{"compound": "In-Ga-Zn oxide (amorphous, 1:1:2 metal atomic ratio)", "system": "In atom (bonded to 6 O; 2.65 Å from the defect) at interstitial H (charge +1; as a hydroxyl; nearest metals Zn at 2.4 Å, In at 2.6 Å, In at 2.7 Å, Zn at 2.9 Å and Zn at 3.0 Å)", "method": "LAK on r2SCAN geometries", "remark": "such values missed their lab check, which had only other elements; a learned potential made the glass", "¹¹⁵In NQCC (C_Q) [MHz]": 207}
{"compound": "Al₇BN₈", "space_group": "Cm", "system": "Ce replacing B, ordered phase of the alloy", "method": "HSE06", "remark": "not converged with the cell's size; less sure for a partly filled d or f shell; the carriers may be the host's own; a charge may not be stable; the host's gap may be too narrow; not checked against measurements", "(0/2-) level relative to the valence band maximum [eV]": 4.73, "(0/2-) level's depth below the conduction band minimum [eV]": 0.32}
{"compound": "the aqueous cleavage of the Si-C bond of SiF3-CH2Si(OH)3 (a cluster model of SiC or SiCO) by water", "system": "3 further explicit waters, in pure water, associative path", "method": "ωB97M-V/SMD//B3LYP-D4", "remark": "this method missed its lab check; no saddle was found, so a constrained structure stands in for it", "ΔG‡(TS1) vs. separated reactants (Si–O formation, 25 °C) [kJ mol⁻¹]": 20.9}
{"compound": "a-In-Zn-O (cation ratio In:Zn = 2:1)", "system": "O atom (bonded to 3 In; 3.27 Å from the defect) at interstitial H (charge -1; as a hydroxyl; nearest metals Zn at 2.4 Å, In at 2.5 Å, Zn at 2.6 Å, In at 2.8 Å and In at 3.1 Å)", "method": "r2SCAN", "remark": "such values missed their lab check; a learned potential made the glass; metals trap two of the electrons, and in HSE06 such forms are almost never as stable as charge +1; includes a lasting rearrangement of the glass", "C_Q (e²qQ/h) of ¹⁷O [MHz]": 4.30, "EFG tensor asymmetry": 0.20}
{"compound": "α-cristobalite SiO2(101) with 4.9 single silanols per nm²", "system": "reaction Sn-O-H* + HfCl4 → Sn-O-HfCl3* + HCl (next cycle's ligand exchange; following O-H* + SnCl4 → O-SnCl3* + HCl and then O-SnCl3* + H2O → O-SnCl2(OH)* + HCl and then O-SnCl2(OH)* + H2O → O-SnCl(OH)2* + HCl and then O-SnCl(OH)2* + H2O → O-Sn(OH)3* + HCl; the grafted Sn is bonded to one O and one OH of the surface), 1.63 nm² cell", "method": "RPBE//r2SCAN+rVV10", "remark": "r2SCAN+rVV10 missed its lab check on barriers; a lower path may exist; the starting surface has a lower form", "activation barrier relative to the adsorbed state [eV]": 1.23, "overall energy barrier including desorption (largest rise from any state to a later one) [eV]": 1.23}
{"compound": "gaseous GeFBr2", "system": "name: dibromofluorogermyl radical", "method": "binary-encounter-Bethe (BEB) theory on G0W0 levels//ωB97X-D3(BJ)", "remark": "not checked against measurements", "ionization rate constant K_iz for Maxwellian electrons at T_e = 2 eV [m³/s]": 3.1e-16, "ionization rate constant K_iz for Maxwellian electrons at T_e = 3 eV [m³/s]": 2.7e-15, "ionization rate constant K_iz for Maxwellian electrons at T_e = 5 eV [m³/s]": 1.8e-14, "ionization rate constant K_iz for Maxwellian electrons at T_e = 10 eV [m³/s]": 9.1e-14}
{"compound": "Ru at the coherent interface of Rh(111) with Ru(0001)", "system": "one solute per 0.75 nm² of interface, lattice-matched at 1:1 surface cells with a 0° twist, mismatch strain of -0.6% and -0.6% taken up by Ru", "method": "PBEsol", "remark": "not checked against measurements; an idealized interface, with no sites tried inside the Ru", "segregation energy at the most stable site, relative to a substitutional site in bulk Rh (negative = favorable segregation) [eV]": 0.02}
{"compound": "surface step AlH₃(N(CH₃)₃)* → N(CH₃)₃* + AlH₃* on Al-precovered Rh(111) (11.9 Al per nm²)", "system": "supercell area of 1.01 nm²", "method": "r2SCAN+rVV10//rev-vdW-DF2", "remark": "the same calculation in rev-vdW-DF2 missed its lab check on clean surfaces' barriers; the barrier may be too high, as the path starts above the reactants' lowest state; the saddle has no imaginary mode on a rigid slab; the surface itself rearranges; the layer rearranges into a higher form than its reference, and a lower one may exist; the search may have missed a lower arrangement of the layer; the clean surface was searched harder than the layer; the saddle is mainly another motion than the bond's breaking; the slab's lower magnetic state isn't used; further bonds break past the saddle", "difference in gas-referenced transition-state energy between the covered and clean surfaces (covered − clean) [eV]": 1.20}
{"compound": "initially bare RuAl(110), after adsorbing 12.0 Cl per nm²", "system": "removal of one surface atom as RuCl4(g), 1.00 nm² cell", "method": "RPBE//r2SCAN+rVV10", "remark": "not checked against measurements; a rebuilt layer, which a real surface needn't reach; an upper bound; r2SCAN+rVV10's magnetism here may be an artefact", "E_removal (easiest site found, any ligands from the surface) [eV]": 3.89}
{"compound": "a-In-Zn-O (cation ratio In:Zn = 1:1)", "system": "O atom (of a hydroxyl; neighbours In at 2.07 Å (which has 5 O), In at 2.30 Å (6 O), In at 2.47 Å (6 O); H at 1.010 Å; 1.01 Å from the defect) at interstitial H (charge +1; as a hydroxyl; nearest metals In at 2.6 Å, Zn at 2.6 Å, In at 2.6 Å, In at 2.7 Å and In at 3.2 Å), 1 eV broadening applied, energy calibrant: measured ZnO peak", "method": "LAK with a full core hole on r2SCAN geometries", "remark": "such values missed their lab check; a learned potential made the glass", "oxygen K-edge XAS onset (0.25 Mb cross-section threshold) [eV]": 532.46, "centroid energy of the O K-edge absorption spectrum between 528 and 548 eV [eV]": 539.66, "position of the 1st of 3 absorption peaks at the O K edge [eV]": 535.6, "position of the 2nd of 3 oxygen K-edge absorption peaks [eV]": 539.9, "photon energy at the 3rd of 3 O K-edge absorption maxima [eV]": 541.7}
{"compound": "Al₃InP₄", "space_group": "P4̄3m", "system": "Sr replacing Al, ordered phase of the alloy", "method": "r2SCAN with HSE06 band edges", "remark": "this method missed its lab check", "maximum stable charge state [e]": 0.00, "minimum stable charge state [e]": -1}
{"compound": "ScAl₃", "space_group": "Pm3̄m", "system": "Sc monovacancy neighboring interstitial O", "method": "r2SCAN", "relaxation volume V_rel calculated with a supercell of 216 lattice sites [Å^3]": 3.2, "distance from the point-defect atom to the closest aluminum atom [angstrom]": 1.79, "d(O–vac) [angstrom]": 1.84, "Bader charge on the O point-defect atom [e]": -1.86}